DFT results

- OH-terminated amorphous SiO₂ (4.1 OH nm⁻²), bis(acetylacetonato)dicarbonylruthenium adsorbed on a full inhibitor layer of (dimethylamino)trimethylsilane (bound by SiMe3(NMe2) + H* → SiC3H9* + C2H7N; 2.8 per nm²), less one molecule per cell,, A = 1.45 nm² per cell: transition-state theory on optB88-vdW//r²SCAN+rVV10 (remark: not checked against measurements; crowded by its periodic images; one patch of a glass that a learned potential made; the slab has a lower form; with estimated vibrations) kB T² d ln k_des/dT for molecular desorption at 250 °C 0.89 eV, log10 of the rate constant for non-dissociative desorption in s⁻¹ at 150 °C 8.1, log10 of the rate constant for non-dissociative desorption in s⁻¹ at 250 °C 10.2, log10 of the rate constant for non-dissociative desorption in s⁻¹ at 350 °C 11.5
- amorphous Si₃N₄ with 4.3 NH₂ and 4.3 NH per 100 Å² of surface, triethylaluminium adsorbed, A = 1.16 nm² per cell: transition-state theory on optB88-vdW//r²SCAN+rVV10 (remark: not checked against measurements; one patch of a glass that a learned potential made; the slab has a lower form) kB T² d ln k_des/dT for molecular desorption at 250 °C 1.77 eV, log10 of the rate constant for non-dissociative desorption in s⁻¹ at 150 °C -1.5, log10 of the rate constant for non-dissociative desorption in s⁻¹ at 250 °C 2.5, log10 of the rate constant for non-dissociative desorption in s⁻¹ at 350 °C 5.2, log10 of the rate constant for non-dissociative desorption in s⁻¹ at 450 °C 7.2